Calculated properties

[r2SCAN+rVV10] adsorbate-free W(110), O atom (in OH; bonded to H, and to 2 W of the surface) of reacted MeSO3H (split into CH3O2S (on W) and OH (on W)), adsorbed at a surface density of 0.88 × 10¹⁴ per cm² (remark: other products may be lower): bond length O-H = 0.97 Å, shortest bond length O-W (to the surface) = 2.14 Å, longest bond length O-W (to the surface) = 2.16 Å, height above the adsorbate-free surface's top heavy atom = 1.7 Å
[r2SCAN+rVV10] α-cristobalite SiO2(101) with 4.9 single silanols per nm², surface O atom (bonded to H and Si, and to B of the adsorbate; donating an H bond to O; 0.1 Å below the adsorbate-free surface's top heavy atom) beside intact adsorbed BBr3, coverage 0.61 per nm²: bond length O-H = 0.99 Å, bond length O-Si = 1.71 Å, bond length O-B (to the adsorbate) = 1.55 Å, hydrogen-bond length from H to its acceptor (donated to O) = 1.90 Å
[r2SCAN+rVV10] a-Al2O3 (7.2 OH/nm²), surface O atom (bonded to H and Al, and to S of the adsorbate; 0.5 Å below the adsorbate-free surface's top heavy atom) beside adsorbed atomic S, adsorbed at a surface density of 0.90 × 10¹⁴ per cm² (remark: one small patch, and a learned potential made the glass; the surface is metastable, as it has a lower form; at best metastable, as a reacted form is lower): bond length O-H = 0.96 Å, bond length O-Al = 1.94 Å, bond length O-S (to the adsorbate) = 1.81 Å
[r2SCAN+rVV10] a-InGaZnO4 (6.9 OH/nm²), surface O atom (bonded to H and Ga, and to Si of the adsorbate; 1.1 Å below the adsorbate-free surface's top heavy atom) beside intact adsorbed SiH(NMe2)3, adsorbed at a surface density of 0.86 × 10¹⁴ per cm² (remark: one small patch, and a learned potential made the glass; the surface is metastable, as it has a lower form; at best metastable, as a reacted form is lower): bond length O-H = 0.97 Å, bond length O-Ga = 1.97 Å, bond length O-Si (to the adsorbate) = 1.92 Å
[r2SCAN+rVV10] clean (-111)-oriented monoclinic HfO2 surface, O atom (bonded to H and C, and to Hf of the surface) of intact adsorbed acetic acid, adsorbed at a surface density of 0.76 × 10¹⁴ per cm² (remark: at best metastable, as a reacted form is lower): bond length O-H = 0.96 Å, bond length O-C = 1.55 Å, bond length O-Hf (to the surface) = 2.26 Å, height above the adsorbate-free surface's top heavy atom = 1.2 Å
[r2SCAN+rVV10] adsorbate-free Cu(111), O atom (bonded to H and O) of intact adsorbed H2O2, adsorbed at a surface density of 1.14 × 10¹⁴ per cm² (remark: at best metastable, as a reacted form is lower): bond length O-H = 0.98 Å, bond length O-O = 1.46 Å, height above the adsorbate-free surface's top heavy atom = 2.9 Å
[r2SCAN+rVV10] OH/H2O-terminated GaN(0001) (3:1, one adsorbate on each top Ga atom), surface O atom (bonded to H and Ga, and to Mo of the adsorbate; 0.1 Å below the adsorbate-free surface's top heavy atom; one of 2 alike) beside the adsorbed product of the step O-H* + MoO2Cl2 → O-MoO2Cl* + HCl, adsorbed at a surface density of 0.95 × 10¹⁴ per cm² (remark: the slab has an unscreened polarization field; the surface is metastable, as it has a lower form; the product may have lower forms): bond length O-H = 0.97 Å, bond length O-Ga = 1.84 Å, bond length O-Mo (to the adsorbate) = 2.34 Å
[r2SCAN+rVV10] hydroxylated wurtzite ZnO(0001) (5.6 bridging OH/nm²), surface O atom (bonded to H and 2 Zn; accepting an H bond from O; 0.2 Å above the adsorbate-free surface's top heavy atom; one of 2 alike) beside reacted InMe3 (split into C2H6In (on O) and CH3 (on Zn)), adsorbed at a surface density of 0.92 × 10¹⁴ per cm² (remark: the slab has an unscreened polarization field; other products may be lower): bond length O-H = 0.96 Å, shortest bond length O-Zn = 2.05 Å, longest bond length O-Zn = 2.06 Å, hydrogen-bond length from H to its acceptor (accepted from O) = 2.09 Å
[r2SCAN+rVV10] (2×1)-reconstructed Si(100) surface with one Si–OH and one Si–H per dimer, all Si–OH on the same side of the row, surface O atom (bonded to H and Si, and to Hf of the adsorbate; level with the adsorbate-free surface's top heavy atom; one of 2 alike) beside intact adsorbed HfF4, adsorbed at a surface density of 0.85 × 10¹⁴ per cm²: bond length O-H = 0.97 Å, bond length O-Si = 1.71 Å, bond length O-Hf (to the adsorbate) = 2.36 Å